Computed values

crystal; symmetry; case; theory; result
MgTaAg6; P4/mmm; on the lattice of MgTaPd6; BLYP; calculated band gap 0.0 eV
Ba2O8Pb4Ti; #139; -; DFT (r2SCAN); "hole mass (harmonic mean over directions) 0.351 m_e; median energy of the optical transitions 4.529 eV"